r2SCAN+rVV10 predicts that the (331) surface of vacancy-ordered double perovskite Cs2TeCl6 in Fm-3m (ending in 2 Cl (out of CsCl3) over CsCl (out of CsCl3) and Te) has an outward displacement of the outermost Cl atoms relative to the slab centre of -0.01 angstrom.

r2SCAN+rVV10 predicts that the Cu2BeSiTe4 (101) surface in #121 (terminated by a half layer of Be, with Te beneath) has an outward displacement of the outermost Be atoms relative to the slab centre of -2.26 angstrom.

DFT (r2SCAN) predicts that the (001) surface of Sr2RuO5 in Pnma (ending in Sr over O) has an outward displacement of the outermost Sr atoms relative to the slab centre of -0.22 angstrom.

DFT (r2SCAN) predicts that the SrNi2Si2 (110) surface in #63 (terminated by 2 Si, with SrNi2 beneath) has an outward displacement of the outermost Si atoms relative to the slab centre of 0.01 angstrom.

DFT (r2SCAN) gives the Sr4In2N (001) surface in #141 (In-terminated, with Sr beneath) an outward displacement of the outermost In atoms relative to the slab centre of -0.39 angstrom.

DFT (r2SCAN) gives the U2SbN2 (103) surface in #139 (N-terminated, with U2Sb beneath) an outward displacement of the outermost N atoms relative to the slab centre of -0.04 angstrom.

DFT (r2SCAN) predicts that the (110) face of CaAlO(BO3) in #37 (Ca-terminated, with O and B beneath) has an outward displacement of the outermost Ca atoms relative to the slab centre of -0.33 angstrom.

DFT (r2SCAN) predicts that the (010) face of scandium orthotantalate (ScTaO4) in #30 (O-terminated, with O and ScTa beneath) has an outward displacement of the outermost O atoms relative to the slab centre of -0.05 angstrom.

DFT (r2SCAN) gives the NaCl-type ytterbium(II) sulfide (110) surface (YbS-terminated, with YbS beneath) an outward displacement of the outermost Yb atoms relative to the slab centre of -0.14 angstrom and an outward displacement of the outermost S atoms relative to the slab centre of 0.03 angstrom.

DFT (r2SCAN) gives the ErIrGe2 (001) surface in #71 (terminated by a half layer of Er, with 2 Ge beneath) an outward displacement of the outermost Er atoms relative to the slab centre of -0.46 angstrom.

r2SCAN+rVV10 predicts that the CdAlSbSe (11-20) surface in #160 (CdAlSbSe-terminated, with CdAlSbSe beneath) has an outward displacement of the outermost Sb atoms relative to the slab centre of 0.35 angstrom, an outward displacement of the outermost Al atoms relative to the slab centre of -0.53 angstrom, an outward displacement of the outermost Se atoms relative to the slab centre of 0.08 angstrom and an outward displacement of the outermost Cd atoms relative to the slab centre of -0.55 angstrom.

DFT (r2SCAN) gives the CeCoIn5 (112) surface in #123 (terminated by 2 In, with CeCoIn beneath) an outward displacement of the outermost In atoms relative to the slab centre of 0.12 angstrom.

r2SCAN+U+rVV10 gives the (40-1) surface of FeNF2 in C2/m (ending in F over Fe) an outward displacement of the outermost F atoms relative to the slab centre of 0.01 angstrom.

DFT (r2SCAN) gives the Fe5Co6Al (011) surface in #71 (terminated by a half layer of Al, with Co beneath) an outward displacement of the outermost Al atoms relative to the slab centre of -0.11 angstrom.

r2SCAN+U predicts that the (110) face of nickel metasilicate (NiSiO3) in #15 (O-terminated, with Ni and O beneath) has an outward displacement of the outermost O atoms relative to the slab centre of 0.03 angstrom.

DFT (r2SCAN) gives the (111) surface of SrCuO2 in Cmcm (ending in O over Cu) an outward displacement of the outermost O atoms relative to the slab centre of -0.20 angstrom.

DFT (r2SCAN) gives the SrMgSn (101) surface in #62 (SrSn-terminated, with Sr beneath) an outward displacement of the outermost Sr atoms relative to the slab centre of 0.15 angstrom and an outward displacement of the outermost Sn atoms relative to the slab centre of -0.08 angstrom.

r2SCAN+U gives the Mn2Nb2O7 (021) surface in #12 (O-terminated, with O beneath) an outward displacement of the outermost O atoms relative to the slab centre of -0.12 angstrom.

DFT (r2SCAN) gives the Ti4InN (100) surface in #63 (Ti4InN-terminated, with Ti4InN beneath) an outward displacement of the outermost In atoms relative to the slab centre of 0.04 angstrom and an outward displacement of the outermost N atoms relative to the slab centre of 0.05 angstrom.

DFT (r2SCAN) predicts that the Sr2Pd3Ge (10-11) surface in #166 (terminated by a half layer of Pd, with Sr beneath) has an outward displacement of the outermost Pd atoms relative to the slab centre of -0.44 angstrom.

r2SCAN+rVV10 predicts that the C9H6CoN6O2 (100) surface in #12 (N-terminated, with N beneath) has an outward displacement of the outermost N atoms relative to the slab centre of -0.23 angstrom.

DFT (r2SCAN) predicts that the TbVB4 (211) surface in #55 (TbVB4-terminated, with TbVB4 beneath) has an outward displacement of the outermost Tb atoms relative to the slab centre of 0.10 angstrom and an outward displacement of the outermost V atoms relative to the slab centre of -0.10 angstrom.

DFT (r2SCAN) predicts that the wurtzite-derived Zn3MoN4 (110) surface (Zn-terminated, with N and Zn beneath) has an outward displacement of the outermost Zn atoms relative to the slab centre of -0.29 angstrom.

DFT (r2SCAN) gives the TaSn2 (011) surface in #70 (Sn-terminated, with Ta beneath) an outward displacement of the outermost Sn atoms relative to the slab centre of -0.07 angstrom.